DFT results

With PBEsol, we obtain for the I adatom on the (100) surface of Cu (Fm-3m) ((9 -1 1) vicinal without reconstruction, 11.4 Å wide terraces separated by steps running along [011], step-bound I with bonds to 2 edge Cu and 2 terrace Cu, I–I spacing 7.6 Å along the step) (remark: not checked against measurements) an energy relative to its best terrace site of -0.04 eV. Calculations on the Cl adatom on the (111) surface of Co (Fm-3m) (unreconstructed vicinal (332), close-packed B-type steps (triangular microfacet), terrace width 11.3 Å, one Cl per 7.3 Å of step length, Cl at a step site bound to 2 step-edge Co) with RPBE on rescaled PBEsol geometries (remark: not checked against measurements) yield an energy relative to its best terrace site of -0.37 eV. Calculations on the H adatom on the (111) surface of Al (Fm-3m) (unreconstructed vicinal (332), close-packed B-type steps (triangular microfacet), terrace width 13.1 Å, one H per 8.5 Å of step length, H at a step site bound to 2 step-edge Al) with r2SCAN+rVV10 on rescaled PBEsol geometries (remark: not checked against measurements) yield an energy relative to its best terrace site of -0.04 eV.